Calculated properties

Crystal, Space group, Theory, Calculated energy gap [eV]
O4SbV, "Pna21, orthorhombic", r2SCAN+rVV10, 1.6
BrCaCl, "Pca21, orthorhombic", G0W0 with spin-orbit coupling, 7.6